According to r2SCAN meta-GGA, As-doped Cu Σ5 (310)[001] symmetric tilt grain boundary (fcc) (Cu substitutional site, 2.1 Å off the boundary plane, 1 solute/0.81 nm²) (remark: this method missed its lab check) has a segregation energy from a substitutional site in bulk Cu (negative if bound) of -0.23 eV.